Simulation summary

Q: What does LDA give for polar orthorhombic (Pca21) HfO₂ with Lu on 6.25% of the cation sites and compensating vacancies on 1.56% of the O sites ((111) thin film under -2% biaxial strain, one quasirandom Hf₃₀Lu₂O₆₃ supercell) (remark: not checked against measurements)?
A: The mean static permittivity (at fixed strain) is 20.1, the static permittivity normal to the film (at fixed strain) is 20.9, the mean optical permittivity is 5.11, the static permittivity along the long axis a (at fixed strain) is 17.9, the static permittivity along b (at fixed strain) is 21.5 and the static permittivity along the polar axis c (at fixed strain) is 20.8.

Task: estimate the r2SCAN result for P21/c HfO₂ with 12.5% of the cations replaced by Al and 6.25% by Mo (zero stress, one Hf₂₆Al₄Mo₂O₆₄ special quasirandom structure (SQS)).
Answer: mean static permittivity (at fixed strain) 20.9, lowest principal static permittivity (at fixed strain) 15.1, middle principal static permittivity (at fixed strain) 20.0 and highest principal static permittivity (at fixed strain) 27.5

Q: What does r2SCAN+rVV10 give for polar orthorhombic (Pca21) Hf0.5Zr0.5O2 with N on 3.12% of the anion sites and compensating vacancies on 1.56% of the O sites ((111) film at -2% biaxial strain, one quasi-random Hf16Zr16O61N2 cell) (remark: not checked against measurements)?
A: The mean static permittivity (at fixed strain) is 22.0, the static permittivity normal to the film (at fixed strain) is 23.1, the mean optical permittivity is 4.98, the static permittivity along the long axis a (at fixed strain) is 19.2, the static permittivity along b (at fixed strain) is 22.7 and the static permittivity along the polar axis c (at fixed strain) is 23.9.

Q: What does r2SCAN+rVV10 with PBEsol's Born charges and ε∞ give for perovskite BaZrO3 with 1 Zr vacancy and 2 O vacancies in 8 formula units (lowest arrangement found, stress-free, space group Pm, pseudocubic axes a ≤ b ≤ c, single domain at 0 K and fixed strain) (remark: this method missed its lab check; the cell is polar, so this may be a frozen ferroelectric's response)?
A: The mean static permittivity is 40.3, the static permittivity along a is 44.9, the static permittivity along b is 43.0 and the static permittivity along c is 32.9.

Q: What does r2SCAN+rVV10 give for polar orthorhombic (Pca21) ZrO₂ with Sn on 6.25% of the cation sites ((001) thin film under -2% biaxial strain, one quasirandom Zr₃₀Sn₂O₆₄ supercell) (remark: not checked against measurements)?
A: The mean static permittivity (at fixed strain) is 23.0, the static permittivity normal to the film (at fixed strain) is 25.7, the mean optical permittivity is 5.04, the static permittivity along the long axis a (at fixed strain) is 19.7, the static permittivity along b (at fixed strain) is 23.5 and the static permittivity along the polar axis c (at fixed strain) is 25.7.

Q: What does PBEsol give for perovskite KTaO3 with 6 Nb for Ta in 8 formula units (one quasi-random cell, stress-free, space group Cm, pseudocubic axes a ≤ b ≤ c, single domain at 0 K and fixed strain) (remark: the same calculation in r2SCAN+rVV10 missed its lab check; functionals disagree over twofold along one direction; the cell is polar, so this may be a frozen ferroelectric's response; one mode may be slightly unstable; the soft mode is very sensitive to the pseudopotentials)?
A: The mean static permittivity is 69.7, the static permittivity along a is 76.0, the static permittivity along b is 76.0 and the static permittivity along c is 57.2.

Task: estimate the r2SCAN result for thulium-doped HfO₂, monoclinic P21/c polymorph, 6.25% cation-site substitution, 1.56% of O sites vacant as compensation (zero stress, one Hf₃₀Tm₂O₆₃ special quasirandom structure (SQS)).
Answer: mean static permittivity (at fixed strain) 17.4, lowest principal static permittivity (at fixed strain) 14.6, middle principal static permittivity (at fixed strain) 18.1 and highest principal static permittivity (at fixed strain) 19.5

Q: What does PBEsol give for anatase TiO2 with 4 Zn for Ti and 8 Sb for Ti in 12 formula units (lowest arrangement found, stress-free, space group Cm, the ideal anatase cell's axes a ≤ b, single domain at 0 K and fixed strain) (remark: the same calculation in r2SCAN+rVV10 missed its lab check; the gap is narrow, which makes responses unsure)?
A: The mean static permittivity is 11.5, the static permittivity along a is 12.3, the static permittivity along b is 12.4 and the static permittivity along c is 9.76.

Task: estimate the PBEsol result for polar orthorhombic (Pca21) Hf0.5Zr0.5O2 with Y on 6.25% of the cation sites and Cl on 3.12% of the anion sites (stress-free, one quasi-random Hf15Zr15Y2O62Cl2 cell).
Answer: mean static permittivity (at fixed strain) 24.7, static permittivity along the long axis a (at fixed strain) 21.7, static permittivity along b (at fixed strain) 26.6 and static permittivity along the polar axis c (at fixed strain) 25.6

Q: What does r2SCAN+rVV10 give for polar orthorhombic (Pca21) Hf₀.₇₅Zr₀.₂₅O₂ with Ca on 6.25% of the cation sites and compensating vacancies on 3.12% of the O sites (zero stress, one Hf₂₃Zr₇Ca₂O₆₂ special quasirandom structure (SQS))?
A: The mean static permittivity (at fixed strain) is 21.6, the static permittivity along the long axis a (at fixed strain) is 19.2, the static permittivity along b (at fixed strain) is 22.2 and the static permittivity along the polar axis c (at fixed strain) is 23.2.

Q: What does HSE06 give for tetragonal P42/nmc HfO₂ with Sr and W substituting 6.25% and 6.25% of the cations, respectively (zero stress, one Hf₂₈Sr₂W₂O₆₄ special quasirandom structure (SQS)) (remark: the same calculation in r2SCAN+rVV10 missed its lab check; the tetragonal cell is distorted, and is tetragonal only on average)?
A: The mean static permittivity (at fixed strain) is 27.2, the lowest principal static permittivity (at fixed strain) is 23.7, the middle principal static permittivity (at fixed strain) is 27.5 and the highest principal static permittivity (at fixed strain) is 30.4.

Task: estimate the PBEsol result for polar o-Hf₀.₅Zr₀.₅O₂ co-doped with cation-site Sc (3.12%) and anion-site F (1.56%) (zero stress, one Zr₁₆Hf₁₅ScO₆₃F special quasirandom structure (SQS)).
Answer: mean static permittivity (at fixed strain) 24.0, static permittivity along the long axis a (at fixed strain) 21.1, static permittivity along b (at fixed strain) 26.2 and static permittivity along the polar axis c (at fixed strain) 24.7

Task: estimate the LDA result for P21/c HfO₂ with 3.12% of the cations replaced by Ba and 3.12% by W (zero stress, one Hf₃₀BaWO₆₄ special quasirandom structure (SQS)).
Answer: mean static permittivity (at fixed strain) 18.7, lowest principal static permittivity (at fixed strain) 15.2, middle principal static permittivity (at fixed strain) 19.5 and highest principal static permittivity (at fixed strain) 21.4

Task: estimate the LDA result for a superlattice built from repeated rutile TiO₂/SnO₂ (101) bilayers (1 and 3 cation planes in turn, stress-free, space group Pc, the ideal rutile cell's axes, single domain at 0 K and fixed strain) (remark: the same calculation in r2SCAN+rVV10 missed its lab check; undoped rutile TiO2 comes out much too soft).
Answer: mean static permittivity 25.7, static permittivity normal to the layers 14.8, static permittivity along a 25.1, static permittivity along b 34.3 and static permittivity along c 17.6

Task: estimate the PBEsol result for perovskite SrZrO3 with 2 Y for Zr and 1 O vacancy in 8 formula units (lowest arrangement found, stress-free, space group Pm, pseudocubic axes a ≤ b ≤ c, single domain at 0 K and fixed strain) (remark: the same calculation in r2SCAN+rVV10 missed its lab check; the cell is polar, so this may be a frozen ferroelectric's response).
Answer: mean static permittivity 35.1, static permittivity along a 44.8, static permittivity along b 29.4 and static permittivity along c 31.1

Task: estimate the PBEsol result for polar o-ZrO₂ co-doped with cation-site Sc (6.25%) and anion-site H (3.12%) (zero stress, one Zr₃₀Sc₂O₆₂H₂ special quasirandom structure (SQS)).
Answer: mean static permittivity (at fixed strain) 25.7, static permittivity along the long axis a (at fixed strain) 22.0, static permittivity along b (at fixed strain) 27.5 and static permittivity along the polar axis c (at fixed strain) 27.4